At the HSE level, a (110)-oriented slab of La3RhAu (thickness ≈ 12 Å, indices referred to the ordered cell, Y substituted for the outermost La) shows a density of states within about 0.2 eV of the Fermi level of 0.843 states/eV per atom. At the rVV10 level, an ultrathin sheet of 1T'-tungsten(IV) telluride [P21/m] (thickness of 4 layers) shows a density of states within about 0.2 eV of the Fermi level of 0.203 states/eV per atom.